| formula | case | method | remark | result |
|---|---|---|---|---|
| α-cristobalite SiO₂(101) surface with 4.9 single silanol groups per nm² | surface O atom (bonded to H and Si, and to Hf of the adsorbate; donating an H bond to O; 0.1 Å above the adsorbate-free surface's top heavy atom) beside the adsorbed product of the step O-Hf(NEtMe)3* + O → O-HfO(NEtMe)2* + NEtMe (earlier: Hf(NEtMe)4 binds at O-H and loses NEtMe as HNEtMe), coverage 0.61 × 10¹⁴ cm⁻² | r2SCAN ΔSCF on r2SCAN+rVV10 geometries | its lab check passed, but had no case like this; the product may have lower forms | O 1s core ionization energy (relative to the vacuum level of the surface with no adsorbate, calibrated using one experimental peak) 538.48 eV; O 1s core-level shift with respect to the substrate line 0.50 eV; initial-state component of the O 1s binding energy shift with respect to the substrate line 0.56 eV; ΔBE_final(O 1s) vs. substrate peak -0.06 eV |
| hydroxylated (1̄11) face of monoclinic-phase HfO₂ bearing 2.3 terminal and 2.3 bridging OH groups per square nanometer | surface O atom (bonded to Hf, and to Si of the adsorbate; accepting an H bond from O; level with the adsorbate-free surface's top heavy atom) beside the adsorbed product of the step O-Si(OEt)3* + H2O → O-Si(OH)(OEt)2* + EtOH (earlier: Si(OEt)4 binds at O-H and loses OEt as EtOH), coverage 0.76 × 10¹⁴ cm⁻² | HSE06 ΔSCF on r2SCAN+rVV10 geometries | its lab check passed, but had no case like this; the product may have lower forms | O 1s core ionization energy (relative to the vacuum level of the surface with no adsorbate, calibrated using one experimental peak) 535.24 eV; O 1s core-level shift with respect to the substrate line 0.05 eV |